Calculated properties

We ran r²SCAN+rVV10 on ZnSb2O3Cl2 (Pnma, no. 62) and found that its lowest zone-center optical phonon frequency is 5 1/cm and its highest Γ-point phonon frequency including LO–TO splitting is 810 1/cm.
We ran r²SCAN+rVV10 on CeNBr (P4/nmm, no. 129) and found that its lowest zone-center optical phonon frequency is 83 1/cm, its highest Γ-point phonon frequency including LO–TO splitting is 601 1/cm and its lowest principal value of static εr is 9.41.
We ran r²SCAN+rVV10 on bismuth oxyselenide (I4/mmm, no. 139) and found that its lowest zone-center optical phonon frequency is 40 1/cm, its highest Γ-point phonon frequency including LO–TO splitting is 519 1/cm and its mean polar phonon frequency is 43 1/cm.
We ran r²SCAN+rVV10 on GeI2 (Pnma) and found that its lowest zone-center optical phonon frequency is 23 1/cm and its highest Γ-point phonon frequency including LO–TO splitting is 176 1/cm.